Q: What does LAK ΔSCF on r2SCAN geometries give for a Ga atom (neighbours O at 1.80, 1.83, 1.87 and 1.92 Å; nearest metal Ga at 2.93 Å; 1.91 Å from the defect) at an O vacancy (charge +2; the missing O was bonded to 1 In and 2 Ga; nearest metals Ga at 1.7 Å, Ga at 1.9 Å, In at 2.2 Å, In at 3.2 Å and Ga at 3.5 Å) in amorphous indium-gallium oxide (1:2 In:Ga) (remark: not checked against measurements; a learned potential made the glass; without the cell's charged background, about 0.2 eV higher per unit of positive charge)?
A: The Ga 2p core-level binding energy shift relative to the Ga average in the defect-free film is 0.35 eV.

Task: estimate the LAK ΔSCF on r2SCAN geometries result for a Ga atom (with a share of the trapped electrons; neighbours O at 1.86, 1.88, 1.98 and 2.05 Å; nearest metal In at 2.70 Å; 3.07 Å from the defect) at an O vacancy holding one H (charge -1; as H on metal; the missing O was bonded to 4 In; nearest metals In at 2.1 Å, In at 2.3 Å, In at 2.3 Å, In at 2.6 Å and Ga at 3.1 Å) in amorphous indium-gallium oxide (1:1 In:Ga) (remark: not checked against measurements; a learned potential made the glass; it may ionize in a larger cell; metals trap two of the electrons, and in HSE06 such forms are almost never as stable as charge +1; without the cell's charged background, about 0.2 eV higher per unit of positive charge).
Answer: Ga 2p core-level binding energy shift relative to the Ga average in the defect-free film -0.53 eV

Q: What does HSE06 ΔSCF on r2SCAN geometries give for a Ga atom (neighbours O at 1.85, 1.85 and 1.89 Å; H at 1.65 Å; nearest metal In at 3.33 Å; 1.65 Å from the defect) at an O vacancy holding one H (charge -1; as H on metal; the missing O was bonded to 2 In and 1 Ga; nearest metals In at 2.0 Å, In at 2.0 Å, In at 3.4 Å, In at 3.4 Å and In at 3.5 Å) in amorphous indium-gallium oxide (3:1 In:Ga) (remark: not checked against measurements; a learned potential made the glass; metals trap two of the electrons, and in HSE06 such forms are almost never as stable as charge +1; without the cell's charged background, about 0.2 eV higher per unit of positive charge)?
A: The Ga 2p core-level binding energy shift relative to the Ga average in the defect-free film is -0.01 eV.

Q: What does r2SCAN ΔSCF give for a Li atom occupying a Zn lattice site in monoclinic GaInO₄Zn (space group P2/m) (Ga and Zn ordered in rows, charge -1, atom: Ga with 5 O at 1.87 to 2.05 Å, 3.1 Å from the defect) (remark: such values missed their lab check, which had only other elements)?
A: The Ga 2p binding energy shift with respect to the pristine bulk is -0.48 eV, the initial-state component of the gallium 2p XPS chemical shift, referenced to the defect-free host is -0.49 eV and the final-state contribution to the Ga 2p core-level shift relative to the perfect crystal is 0.01 eV.

Q: What does HSE06 ΔSCF on r2SCAN geometries give for As on Ga's site in CuAu-I ordered InGaAs2 (space group P-4m2) (In and Ga in alternate (001) planes (the real alloy is mostly random), charge 0, atom: Ga with 4 As at 2.44 to 2.48 Å, 4.3 Å from the defect) (remark: such values missed their lab check, which had only other elements; one k-point can split like atoms by about 0.3 eV)?
A: The Ga 2p binding energy shift with respect to the pristine bulk is -0.10 eV.

Q: What does r2SCAN ΔSCF give for a Ga atom (neighbours O at 1.87, 1.91, 1.91 and 2.00 Å; H at 1.74 Å; nearest metal Ga at 2.86 Å; 1.74 Å from the defect) at an O vacancy holding one H (charge +1; as H on metal; the missing O was bonded to 3 Ga; nearest metals Ga at 1.8 Å, Ga at 1.9 Å, Ga at 2.4 Å, Ga at 3.3 Å and Ga at 3.6 Å) in amorphous Ga2O3 (remark: not checked against measurements; a learned potential made the glass; without the cell's charged background, about 0.2 eV higher per unit of positive charge)?
A: The Ga 2p core-level binding energy shift relative to the Ga average in the defect-free film is 0.34 eV.

Q: What does LAK ΔSCF on r2SCAN geometries give for a Ga atom (with a share of the trapped electrons; neighbours O at 1.84, 1.88 and 1.91 Å; nearest metal In at 2.86 Å; 1.61 Å from the defect) at an O vacancy holding one H (charge -1; as H on metal; the missing O was bonded to 3 In; nearest metals Ga at 1.6 Å, In at 2.1 Å, In at 2.1 Å, In at 2.2 Å and In at 3.9 Å) in a-InGaZnO (In:Ga:Zn = 10:1:1) (remark: not checked against measurements; a learned potential made the glass; it may ionize in a larger cell; metals trap two of the electrons, and in HSE06 such forms are almost never as stable as charge +1; without the cell's charged background, about 0.2 eV higher per unit of positive charge)?
A: The Ga 2p core-level binding energy shift relative to the Ga average in the defect-free film is -0.40 eV.

Q: What does r2SCAN ΔSCF give for a metal with a share of the trapped electrons at an O vacancy holding one H (charge -1; with two electrons trapped on metals) in amorphous gallium-zinc oxide (2:1 Ga:Zn) (remark: not checked against measurements; a learned potential made the glass; without the cell's charged background, about 0.2 eV higher per unit of positive charge; some sites include a lasting rearrangement of the glass; most sites are probably less stable than at charge +1)?
A: The Ga 2p core-level shift (CLS) averaged over 11 Ga sites and referenced to the mean Ga binding energy in the defect-free film is -0.48 eV, the lowest Ga 2p chemical shift from the mean gallium binding energy in the defect-free film (11 sites where the atom is gallium) is -0.87 eV and the highest gallium 2p binding-energy shift among the 11 sites occupied by gallium, with that element's mean in the defect-free film taken as zero is -0.20 eV.

Task: estimate the r2SCAN ΔSCF result for Se on N's site in wurtzite GaN (space group P63mc) (charge +1, atom: Ga with 3 N at 1.91 Å and 1 Se at 2.32 Å, 2.3 Å from the defect) (remark: such values missed their lab check, which had only other elements).
Answer: Ga 2p binding energy shift with respect to the pristine bulk 0.69 eV, initial-state component of the gallium 2p XPS chemical shift, referenced to the defect-free host 0.86 eV and final-state contribution to the Ga 2p core-level shift relative to the perfect crystal -0.17 eV

Task: estimate the LAK ΔSCF on r2SCAN geometries result for a Ga atom (neighbours O at 1.81, 1.87 and 1.89 Å; H at 1.53 Å; nearest metal Ga at 3.04 Å; 1.53 Å from the defect) at interstitial H (charge -1; as H on metal; nearest metals Ga at 1.5 Å, In at 2.3 Å, Zn at 2.5 Å, Zn at 2.5 Å and Zn at 3.1 Å) in a-InGaZnO (In:Ga:Zn = 1:1:4) (remark: not checked against measurements; a learned potential made the glass; usually not the lowest form at this charge; includes a lasting rearrangement of the glass; without the cell's charged background, about 0.2 eV higher per unit of positive charge).
Answer: Ga 2p core-level binding energy shift relative to the Ga average in the defect-free film -0.40 eV

Q: What does LAK ΔSCF on r2SCAN geometries give for a Ga atom (neighbours O at 1.88, 1.92, 1.97 and 1.98 Å; H at 1.78 Å; nearest metal Zn at 3.04 Å; 1.78 Å from the defect) at interstitial H (charge -1; as H on metal; nearest metals Ga at 1.8 Å, In at 2.0 Å, Zn at 2.5 Å, In at 3.1 Å and Ga at 3.2 Å) in amorphous In-Ga-Zn oxide (In:Ga:Zn = 2:1:1) (remark: not checked against measurements; a learned potential made the glass; usually not the lowest form at this charge; without the cell's charged background, about 0.2 eV higher per unit of positive charge)?
A: The Ga 2p core-level binding energy shift relative to the Ga average in the defect-free film is 0.00 eV.

Task: estimate the HSE06 ΔSCF on r2SCAN geometries result for a Ga atom (neighbours O at 1.79, 1.87, 1.89 and 2.01 Å; nearest metal Zn at 2.77 Å; 2.5 Å from the defect) at an O vacancy (charge +2; the missing O was bonded to 3 Ga; nearest metals Ga at 2.5 Å, Ga at 2.7 Å, Ga at 3.3 Å, Zn at 3.3 Å and Zn at 3.4 Å) in amorphous In-Ga-Zn oxide (In:Ga:Zn = 1:2:1) (remark: not checked against measurements; a learned potential made the glass; includes a lasting rearrangement of the glass; without the cell's charged background, about 0.2 eV higher per unit of positive charge).
Answer: Ga 2p core-level binding energy shift relative to the Ga average in the defect-free film 1.01 eV

Q: What does HSE06 ΔSCF on r2SCAN geometries give for a Ga atom (neighbours O at 1.94, 1.96, 1.99 and 1.99 Å; H at 1.60 Å; nearest metal Ga at 2.96 Å; 1.6 Å from the defect) at interstitial H (charge -1; as H on metal; nearest metals Ga at 1.6 Å, In at 2.5 Å, Ga at 3.0 Å, Ga at 3.2 Å and Ga at 3.5 Å) in amorphous indium-gallium oxide (1:5 In:Ga) (remark: not checked against measurements; a learned potential made the glass; usually not the lowest form at this charge; without the cell's charged background, about 0.2 eV higher per unit of positive charge)?
A: The Ga 2p core-level binding energy shift relative to the Ga average in the defect-free film is -0.60 eV.

Task: estimate the HSE06 ΔSCF on r2SCAN geometries result for a Ga atom (neighbours O at 1.81, 1.83 and 1.84 Å; H at 1.68 Å; nearest metal Ga at 2.86 Å; 1.68 Å from the defect) at an O vacancy holding two H (charge +2; as one H on metal and a hydroxyl; the missing O was bonded to 2 Ga and 1 Zn; nearest metals Ga at 1.9 Å, Ga at 2.0 Å, Zn at 2.9 Å, Ga at 3.3 Å and Ga at 3.3 Å) in a-InGaZnO (In:Ga:Zn = 1:3:2) (remark: not checked against measurements; a learned potential made the glass; without the cell's charged background, about 0.2 eV higher per unit of positive charge).
Answer: Ga 2p core-level binding energy shift relative to the Ga average in the defect-free film 0.80 eV

Q: What does LAK ΔSCF on r2SCAN geometries give for a Ga atom (neighbours O at 1.88, 1.88, 1.88, 2.05 and 2.10 Å; nearest metal Zn at 2.95 Å) in amorphous In-Ga-Zn oxide (In:Ga:Zn = 2:2:1) (defect-free, quenched sample 2) (remark: not checked against measurements; a learned potential made the glass)?
A: The Ga 2p core-level binding energy shift relative to the Ga average in the defect-free film is 0.08 eV.

Q: What does r2SCAN ΔSCF on HSE06 geometries give for a Ga atom (bonded to 1 H at 1.65 Å and 3 O at 1.79 to 1.89 Å; bonded to the added H; 0.6 Å into the amorphous InGa3Zn2O8 from the interface) at an O vacancy with added 2 H (charge +2; 0.9 Å into the amorphous InGa3Zn2O8 from the interface) in a stack of Al₂O₃ on InGa₃Zn₂O₈ (both amorphous) (remark: atoms' shifts narrowly missed their lab check; one small model of the interface; includes a wider rearrangement of the stack)?
A: The core-level shift (CLS) of Ga 2p from its mean binding energy inside the pristine (defect-free) amorphous InGa₃Zn₂O₈ is 0.69 eV.

Task: estimate the HSE06 ΔSCF result for a Ga atom (bonded to 6 O at 1.89 to 2.30 Å; 2.2 Å into the amorphous InGa3Zn2O8 from the interface) in a stack of HfO₂ on InGa₃Zn₂O₈ (both amorphous) (remark: atoms' shifts narrowly missed their lab check; one small model of the interface).
Answer: Ga 2p chemical shift from the average binding energy in the bulk-like region of the amorphous InGa₃Zn₂O₈ -0.26 eV

Q: What does r2SCAN ΔSCF on HSE06 geometries give for a Ga atom (bonded to 1 H at 1.53 Å and 3 N at 1.95 to 1.98 Å; 0.9 Å into the GaN from the interface at the Ga face (0001) of GaN) in a stack of Al₂SiO₅/GaN(0001) interface (remark: atoms' shifts narrowly missed their lab check; one small model of the interface)?
A: The Ga 2p CLS vs. mean BE inside GaN is -0.20 eV.

Task: estimate the HSE06 ΔSCF on r2SCAN geometries result for a Ga atom (with a share of the trapped electrons; neighbours O at 1.87, 1.87 and 1.98 Å; nearest metal In at 2.71 Å; 2.09 Å from the defect) at an O vacancy holding one H (charge -1; as H on metal; the missing O was bonded to 1 Ga and 2 Zn; nearest metals Zn at 2.0 Å, Zn at 2.0 Å, Ga at 2.1 Å, In at 2.6 Å and Ga at 3.3 Å) in a-InGaZnO (In:Ga:Zn = 5:1:3) (remark: not checked against measurements; a learned potential made the glass; metals trap two of the electrons, and in HSE06 such forms are almost never as stable as charge +1; without the cell's charged background, about 0.2 eV higher per unit of positive charge).
Answer: Ga 2p core-level binding energy shift relative to the Ga average in the defect-free film -0.14 eV

Q: What does LAK ΔSCF on r2SCAN geometries give for a Ga atom (neighbours O at 1.81, 1.81, 1.83 and 1.88 Å; nearest metal Zn at 2.93 Å; 2.37 Å from the defect) at interstitial H (charge +1; as a hydroxyl; nearest metals Ga at 2.4 Å, Ga at 2.5 Å, Ga at 2.5 Å, Zn at 2.6 Å and Zn at 2.7 Å) in amorphous Ga-Zn oxide (Ga:Zn = 1:1) (remark: not checked against measurements; a learned potential made the glass; without the cell's charged background, about 0.2 eV higher per unit of positive charge)?
A: The Ga 2p core-level binding energy shift relative to the Ga average in the defect-free film is 0.44 eV.

Q: What does HSE06 ΔSCF give for a Ga atom (bonded to 3 O at 1.91 to 2.00 Å and 1 In at 2.96 Å; 1.6 Å from the defect's centre; 6.6 Å into the amorphous InGaZnO4 from the interface) at an O vacancy (charge 0; 6.5 Å into the amorphous InGaZnO4 from the interface) in a stack of HfO₂ on InGaZnO₄ (both amorphous) (remark: atoms' shifts narrowly missed their lab check; one small model of the interface)?
A: The core-level shift (CLS) of Ga 2p from its mean binding energy inside the pristine (defect-free) amorphous InGaZnO₄ is -0.18 eV.

Q: What does r2SCAN ΔSCF give for a Ga atom (with a share of the trapped electrons; neighbours O at 1.90, 1.95 and 2.02 Å; nearest metal Ga at 2.48 Å; 2.84 Å from the defect) at interstitial H (charge -1; as a hydroxyl; nearest metals Ga at 2.5 Å, Ga at 2.6 Å, Ga at 2.6 Å, Ga at 2.7 Å and Ga at 2.8 Å) in amorphous gallium-zinc oxide (5:1 Ga:Zn) (remark: not checked against measurements; a learned potential made the glass; metals trap two of the electrons, and in HSE06 such forms are almost never as stable as charge +1; without the cell's charged background, about 0.2 eV higher per unit of positive charge)?
A: The Ga 2p core-level binding energy shift relative to the Ga average in the defect-free film is -0.57 eV.

Q: What does LAK ΔSCF on r2SCAN geometries give for a Ga atom (neighbours O at 1.81, 1.87 and 1.87 Å; H at 1.60 Å; nearest metal Zn at 3.04 Å; 1.6 Å from the defect) at an O vacancy holding two H (charge +2; as one H on metal and a hydroxyl; the missing O was bonded to 2 In, 1 Ga and 1 Zn; nearest metals Ga at 1.8 Å, In at 2.2 Å, Zn at 2.5 Å, In at 2.5 Å and In at 3.6 Å) in a-InGaZnO (In:Ga:Zn = 2:3:1) (remark: not checked against measurements; a learned potential made the glass; without the cell's charged background, about 0.2 eV higher per unit of positive charge)?
A: The Ga 2p core-level binding energy shift relative to the Ga average in the defect-free film is 0.16 eV.

Q: What does r2SCAN ΔSCF on HSE06 geometries give for a Ga atom (bonded to 5 O at 1.88 to 2.12 Å; 5.9 Å into the amorphous InGaZn4O7 from the interface) in a stack of Al₂O₃ on InGaZn₄O₇ (both amorphous) (remark: atoms' shifts narrowly missed their lab check; one small model of the interface)?
A: The Ga 2p chemical shift from the average binding energy in the bulk-like region of the amorphous InGaZn₄O₇ is 0.39 eV.

Task: estimate the r2SCAN ΔSCF on HSE06 geometries result for a Ga atom (bonded to 3 O at 1.80 to 1.83 Å and 1 N at 1.98 Å; 1.2 Å into the amorphous SiO2 from the interface at the N face (000-1) of GaN) in a stack of SiO₂/GaN (polar faces) (remark: atoms' shifts narrowly missed their lab check; one small model of the interface; includes this model's interface dipole).
Answer: Ga 2p CLS vs. mean BE inside GaN 0.20 eV

Task: estimate the r2SCAN ΔSCF result for a Ga atom (with a share of the trapped electrons; neighbours O at 1.86, 1.88 and 1.95 Å; nearest metal Zn at 2.34 Å; 2.62 Å from the defect) at interstitial H (charge -1; as a hydroxyl; nearest metals Zn at 2.3 Å, Zn at 2.4 Å, Ga at 2.5 Å, Ga at 2.6 Å and In at 2.6 Å) in a-InGaZnO (In:Ga:Zn = 3:1:1) (remark: not checked against measurements; a learned potential made the glass; it may ionize in a larger cell; metals trap two of the electrons, and in HSE06 such forms are almost never as stable as charge +1; without the cell's charged background, about 0.2 eV higher per unit of positive charge).
Answer: Ga 2p core-level binding energy shift relative to the Ga average in the defect-free film -0.67 eV

Task: estimate the HSE06 ΔSCF on r2SCAN geometries result for a Ga atom occupying an Al lattice site neighboring a missing Al atom in corundum (Al₂O₃) (charge -3, atom: Ga with 6 O at 1.80 to 2.18 Å, part of the defect) (remark: such values missed their lab check, which had only other elements).
Answer: Ga 2p core-level shift with respect to Ga_Al in the 0 charge state -1.11 eV